When ZnAlPSe in No. 160 is calculated with PET-OMAD-S (machine-learned potential), the C44 is 32.47 GPa, the νH is 0.283, the longitudinal wave velocity of the polycrystalline aggregate is 5.557 km/s, the transverse wave speed cT in a polycrystalline solid is 3.055 km/s and the θD^el is 365.9 K. When ZnSiO₃ in No. 161 is calculated with rigid-ion Morse (force field), the C44 is 50.75 GPa, the νH is 0.326, the longitudinal wave velocity of the polycrystalline aggregate is 7.393 km/s, the transverse wave speed cT in a polycrystalline solid is 3.761 km/s and the θD^el is 606.6 K. When LiGaS₂ in No. 122 is calculated with PET-MAD-S 1.6 (machine-learned potential), the C44 is 35.40 GPa, the νH is 0.283, the longitudinal wave velocity of the polycrystalline aggregate is 5.162 km/s, the transverse wave speed cT in a polycrystalline solid is 2.839 km/s and the θD^el is 347.0 K. When HfP₂O₆F₂ in No. 164 is calculated with SevenNet-l3i5+D3(BJ) (machine-learned potential), the C44 is 22.14 GPa and the νH is 0.191. When CdPbN₂ in No. 122 is calculated with WC, the C44 is 56.45 GPa, the νH is 0.352, the longitudinal wave velocity of the polycrystalline aggregate is 4.271 km/s, the transverse wave speed cT in a polycrystalline solid is 2.041 km/s and the θD^el is 264.5 K. When Cd4ZnS2Te3 in R3m is calculated with PET-MAD-S 1.6 (machine-learned potential), the C44 is 14.61 GPa, the νH is 0.339, the longitudinal wave velocity of the polycrystalline aggregate is 3.562 km/s, the transverse wave speed cT in a polycrystalline solid is 1.757 km/s and the θD^el is 189.7 K. When LaNbSi3 in P63/mmc is calculated with PET-OMAD-S (machine-learned potential), the C44 is 57.44 GPa, the νH is 0.262, the longitudinal wave velocity of the polycrystalline aggregate is 6.127 km/s, the transverse wave speed cT in a polycrystalline solid is 3.481 km/s and the θD^el is 432.9 K. When ordered LiMg₀.₅Zn₀.₅As in No. 115 is calculated with PET-OMat-S (machine-learned potential), the C44 is 41.42 GPa, the νH is 0.190, the longitudinal wave velocity of the polycrystalline aggregate is 5.317 km/s, the transverse wave speed cT in a polycrystalline solid is 3.290 km/s and the θD^el is 406.0 K. We ran PET-OMat-S (machine-learned potential) on AgCuHgSiS₄ in No. 82 and found that its C44 is 28.98 GPa, its νH is 0.342, its longitudinal wave velocity of the polycrystalline aggregate is 4.247 km/s, its transverse wave speed cT in a polycrystalline solid is 2.079 km/s and its θD^el is 251.2 K. We ran GGA-PBEsol on MgHfAuZn in No. 216 and found that its C44 is 72.04 GPa, its νH is 0.324, its longitudinal wave velocity of the polycrystalline aggregate is 4.026 km/s, its transverse wave speed cT in a polycrystalline solid is 2.054 km/s and its θD^el is 264.4 K. We ran PET-OMAD-S (machine-learned potential) on CaRh3Ga2 in P6/mmm and found that its C44 is 75.22 GPa, its νH is 0.294, its longitudinal wave velocity of the polycrystalline aggregate is 5.283 km/s, its transverse wave speed cT in a polycrystalline solid is 2.855 km/s and its θD^el is 370.7 K. We ran SevenNet-0 (machine-learned potential) on ordered Cs₀.₅K₀.₅H in No. 160 and found that its C44 is 4.90 GPa, its νH is 0.280, its longitudinal wave velocity of the polycrystalline aggregate is 2.929 km/s, its transverse wave speed cT in a polycrystalline solid is 1.619 km/s and its θD^el is 176.3 K.